Simulation summary

hydrolytic cleavage of the Si-O linkage of Si(CH2NH2)(OH)2-OSiH3 by water, assisted by H3PO4(aq) (cluster model, low-k film or silane monolayer), 3 further explicit waters, etchant at 1 mol/L, associative path by r²SCAN-D4/SMD//B3LYP-D4 (remark: this method missed its lab check) => Gibbs energy of the reactant complex relative to the separated reactants (25 °C) -41.2 kJ/mol, Gibbs energy of the first transition state relative to the separated reactants (Si-O forms, 25 °C) -0.4 kJ/mol, Gibbs energy of the first intermediate relative to the separated reactants (adduct, 25 °C) -3.4 kJ/mol, Gibbs energy of the second transition state relative to the separated reactants (H transfer, 25 °C) 4.0 kJ/mol, Gibbs energy of the second intermediate relative to the separated reactants (adduct, 25 °C) 3.2 kJ/mol, Gibbs energy of the third transition state relative to the separated reactants (Si-O breaks and H transfer, 25 °C) 8.2 kJ/mol
wet-etch cleavage of the Ge–O bond of Ge(GeH3)3–OGeH3 (Ge native-oxide cluster model) by HCl(aq), 3 further explicit waters, etchant at 1 mol/L, its parts already together, associative path by PBE0-D3(BJ)/SMD//B3LYP-D4 (remark: this method missed its lab check) => Gibbs energy of the reactant complex relative to the separated reactants (25 °C) 1.9 kJ/mol, Gibbs energy of the intermediate relative to the separated reactants (adduct, 25 °C) -1.6 kJ/mol, Gibbs energy of the product complex relative to the separated reactants (25 °C) -7.7 kJ/mol
Ga-P bond oxidation in an aqueous medium with H2O2 as the oxidizing agent (GaP represented by a Ga(OH)2(H2O)-PH2 cluster), 1 further explicit water, etchant at 1 mol/L, multistep oxidation by DLPNO-CCSD(T)/CBS//B3LYP-D4 plus ωB97M-V/SMD solvation (remark: this method missed its lab check; includes the metal's uptake of water; the metal may hold too few waters) => Gibbs energy of the reactant complex relative to the separated reactants (25 °C) 8.7 kJ/mol, Gibbs energy of the first transition state relative to the separated reactants (Ga-O forms, 25 °C) 36.6 kJ/mol, Gibbs energy of the first intermediate relative to the separated reactants (with the bond whole and a new group other than water on the metal, 25 °C) 25.9 kJ/mol, Gibbs energy of the second transition state relative to the separated reactants (3 H transfers, 25 °C) 82.9 kJ/mol, Gibbs energy of the second intermediate relative to the separated reactants (with the bond whole and a new group other than water on the metal, 25 °C) 31.3 kJ/mol, Gibbs energy of the third transition state relative to the separated reactants (P-O forms, Ga-P breaks, O-O breaks and H transfer, 25 °C) 85.3 kJ/mol
aqueous cleavage of the In-O bond of In(OH)2(H2O)-OZn(OH)(H2O)2 (a cluster model of an oxide of In, Ga, Zn or Sn, such as IGZO or ITO) by H2O2 (keeping its O-O bond), 3 further explicit waters, etchant at 1 mol/L, a path on which the metal first binds the new group by ωB97M-V/SMD//B3LYP-D4 (remark: this method missed its lab check; includes the metal's uptake of water; the metal may hold too few waters; forms with a further bridge, which can be much lower, were left out) => Gibbs energy of the reactant complex relative to the separated reactants (25 °C) -12.8 kJ/mol, Gibbs energy of the first transition state relative to the separated reactants (In-O forms, 25 °C) -0.7 kJ/mol, Gibbs energy of the first intermediate relative to the separated reactants (with the bond whole and a new group other than water on the metal, 25 °C) -9.7 kJ/mol, Gibbs energy of the second intermediate relative to the separated reactants (with the bond whole and a new group other than water on the metal, 25 °C) -12.8 kJ/mol, Gibbs energy of the third transition state relative to the separated reactants (In-O breaks, 25 °C) 18.1 kJ/mol, Gibbs energy of the product complex relative to the separated reactants (25 °C) -0.1 kJ/mol
aqueous H2SO5 oxidation of Si–H in Si(OSiH3)3-H, a native-oxide-on-silicon cluster model, 3 further explicit waters, etchant at 1 mol/L, its parts already together, multistep oxidation by LC-ωPBE-D3(BJ)/SMD//B3LYP-D4 (remark: this method missed its lab check) => Gibbs energy of the reactant complex relative to the separated reactants (25 °C) 31.0 kJ/mol, Gibbs energy of the intermediate relative to the separated reactants (adduct, 25 °C) 79.4 kJ/mol, Gibbs energy of the second transition state relative to the separated reactants (H-O forms, Si-H breaks, O-O breaks and 2 H transfers, 25 °C) 135.7 kJ/mol, Gibbs energy of the product complex relative to the separated reactants (25 °C) -442.9 kJ/mol
aqueous-phase attack of the HF2⁻ ion that cleaves the Si–N bond of Si(OH)3-NH2 (a cluster representing silicon nitride), 6 further explicit waters, etchant at 1 mol/L, associative path by LC-ωPBE-D3(BJ)/SMD//B3LYP-D4 (remark: this method missed its lab check) => Gibbs energy of the reactant complex relative to the separated reactants (25 °C) -3.0 kJ/mol, Gibbs energy of the first transition state relative to the separated reactants (Si-F forms, 25 °C) 23.6 kJ/mol, Gibbs energy of the intermediate relative to the separated reactants (adduct, 25 °C) -27.5 kJ/mol, Gibbs energy of the second transition state relative to the separated reactants (Si-N breaks, 25 °C) -17.3 kJ/mol, Gibbs energy of the product complex relative to the separated reactants (25 °C) -41.1 kJ/mol
aqueous-phase reaction of two molecules of HF with the low-k SiCOH model cluster Si(CH3)2(OH)–OSiH3 that breaks the Si–O bond, 3 further explicit waters, etchant at 1 mol/L, its parts already together, associative path by ωB97M-V/SMD//B3LYP-D4 (remark: this method missed its lab check) => Gibbs energy of the reactant complex relative to the separated reactants (25 °C) 25.8 kJ/mol, Gibbs energy of the first transition state relative to the separated reactants (Si-F forms and 4 H transfers, 25 °C) 73.4 kJ/mol, Gibbs energy of the intermediate relative to the separated reactants (adduct, 25 °C) 46.3 kJ/mol, Gibbs energy of the second transition state relative to the separated reactants (Si-O breaks and 2 H transfers, 25 °C) 73.6 kJ/mol, Gibbs energy of the product complex relative to the separated reactants (25 °C) 16.0 kJ/mol
Cd-Se bond oxidation in an aqueous medium with H2O2 as the oxidizing agent (CdSe represented by a Cd(OH)(H2O)2-SeH cluster), 3 further explicit waters, etchant at 1 mol/L, multistep oxidation by LC-ωPBE-D3(BJ)/SMD//B3LYP-D4 (remark: this method missed its lab check; includes the metal's uptake of water; the metal may hold too few waters) => Gibbs energy of the reactant complex relative to the separated reactants (25 °C) -3.7 kJ/mol, Gibbs energy of the first transition state relative to the separated reactants (Cd-O forms and 2 H transfers, 25 °C) 11.8 kJ/mol, Gibbs energy of the intermediate relative to the separated reactants (with the bond whole and a new group other than water on the metal, 25 °C) 1.4 kJ/mol, Gibbs energy of the second transition state relative to the separated reactants (Se-O forms, Cd-Se breaks, O-O breaks and H transfer, 25 °C) 137.0 kJ/mol, Gibbs energy of the product complex relative to the separated reactants (25 °C) -137.9 kJ/mol
the aqueous oxidation of the Si-Si bond of SiH2-Si on an edge of a ten-atom cage cut from silicon and capped with H, as on a (100) face (a cluster model of silicon) by peracetic acid with HF, 3 further explicit waters, etchant at 1 mol/L, its parts already together, multistep oxidation by PBE0-D3(BJ)/SMD//B3LYP-D4 (remark: this method missed its lab check) => Gibbs energy of the reactant complex relative to the separated reactants (25 °C) 20.3 kJ/mol, Gibbs energy of the first transition state relative to the separated reactants (Si-O forms, 25 °C) 111.0 kJ/mol, Gibbs energy of the intermediate relative to the separated reactants (adduct, 25 °C) 97.1 kJ/mol, Gibbs energy of the second transition state relative to the separated reactants (Si-O forms, Si-Si breaks and O-O breaks, 25 °C) 110.5 kJ/mol, Gibbs energy of the product complex relative to the separated reactants (25 °C) -422.8 kJ/mol
the aqueous cleavage of the Sc-O bond of Sc(OH)2(H2O)-OSc(OH)2(H2O) (a cluster model of Sc2O3) by F⁻, 3 further explicit waters, etchant at 1 mol/L, a path on which the metal first binds the new group by r²SCAN-D4/SMD//B3LYP-D4 (remark: this method missed its lab check; includes the metal's uptake of water; the metal may hold too few waters; forms with a further bridge, which can be much lower, were left out) => Gibbs energy of the reactant complex relative to the separated reactants (25 °C) -56.8 kJ/mol, Gibbs energy of the first transition state relative to the separated reactants (Sc-F forms, 25 °C) -33.4 kJ/mol, Gibbs energy of the second transition state relative to the separated reactants (Sc-O breaks and H transfer, 25 °C) -56.9 kJ/mol, Gibbs energy of the product complex relative to the separated reactants (25 °C) -58.5 kJ/mol
oxidation of the Ge–Ge bond in the germanium cluster model GeH2(GeH3)–GeH3 by HO2⁻ in aqueous solution, 4 further explicit waters, etchant at 1 mol/L, one-step oxidation by ωB97M-V/C-PCM//B3LYP-D4 (remark: this method missed its lab check) => Gibbs energy of the reactant complex relative to the separated reactants (25 °C) 24.5 kJ/mol, Gibbs energy of the product complex relative to the separated reactants (25 °C) -321.1 kJ/mol
H3PO4-assisted Si-Ge hydrolysis step in aqueous etching of SiGe (modeled by the SiH(GeH3)(OH)-GeH3 cluster), 3 further explicit waters, etchant at 1 mol/L, direct path with no adduct by LC-ωPBE-D3(BJ)/SMD//B3LYP-D4 (remark: this method missed its lab check) => Gibbs energy of the reactant complex relative to the separated reactants (25 °C) 14.3 kJ/mol, Gibbs energy of the first transition state relative to the separated reactants (Si-O forms, Si-Ge breaks and H transfer, 25 °C) 109.7 kJ/mol, Gibbs energy of the intermediate relative to the separated reactants (with the bond broken and a new group on the center, 25 °C) 97.9 kJ/mol, Gibbs energy of the second transition state relative to the separated reactants (2 H transfers, 25 °C) 91.7 kJ/mol, Gibbs energy of the product complex relative to the separated reactants (25 °C) -52.4 kJ/mol